formula	theory	remark	log10 of the high-pressure rate constant in s⁻¹ (200 °C)	log10 of the high-pressure rate constant in s⁻¹ (300 °C)	log10 of the high-pressure rate constant in s⁻¹ (400 °C)
gas-phase reaction Ga(NMe2) → GaH + MeN=CH2	transition-state theory on r²SCAN-D4//PBE0-D3(BJ)	not checked against measurements; the saddle lies below the separated products	-3.2	0.4	2.6
gas-phase reaction GaH2(OMe) → GaH3 + HCHO	transition-state theory on PBE0-D3(BJ)	not checked against measurements; the saddle lies below the separated products	-2.9	-0.1	1.9
gas-phase reaction GeH3F → GeH2 + HF	transition-state theory on r²SCAN-D4//PBE0-D3(BJ)	not checked against measurements	-12.6	-7.9	-4.6
the gas-phase reaction AlCl2(NHEt) → AlHCl2 + HN=CHMe	transition-state theory on CCSD(T)//PBE0-D3(BJ)	not checked against measurements; the saddle lies below the separated products	-4.0	-1.0	1.1
gas-phase reaction TaCl4(O2CH) → TaHCl4 + CO2	transition-state theory on r²SCAN-D4//PBE0-D3(BJ)	not checked against measurements	-1.3	1.3	3.1
gas-phase reaction V(NEt2)4 → VH(NEt2)3 + EtN=CHMe	transition-state theory on PBE0-D3(BJ)	not checked against measurements	-10.5	-6.4	-3.5
gas-phase reaction P(NHtBu)3 → P(NH2)(NHtBu)2 + Me2C=CH2	transition-state theory on CCSD(T)//PBE0-D3(BJ)	not checked against measurements	-18.2	-12.6	-8.7
gas-phase reaction S(NEtMe)2 → SH(NEtMe) + MeN=CHMe	transition-state theory on CCSD(T)//PBE0-D3(BJ)	not checked against measurements	-28.7	-21.3	-16.1
gas-phase reaction Ta(NtBu)H(NEt2)2 → Ta(NtBu)(NEt2) + HNEt2	transition-state theory on PBE0-D3(BJ)	not checked against measurements; the saddle lies below the separated products	-16.7	-10.3	-5.8
gas-phase reaction Ca(OiPr)2 → Ca(OH)(OiPr) + propene	transition-state theory on PBE0-D3(BJ)	not checked against measurements	-15.8	-10.7	-7.1
the gas-phase reaction TiCp2(NMe2)2 → TiCp2H(NMe2) + MeN=CH2	transition-state theory on PBE0-D3(BJ)	not checked against measurements	-9.0	-5.2	-2.5
gas-phase reaction Cd(NEtMe)2 → CdH(NEtMe) + MeN=CHMe	transition-state theory on PBE0-D3(BJ)	not checked against measurements	-5.7	-2.4	-0.1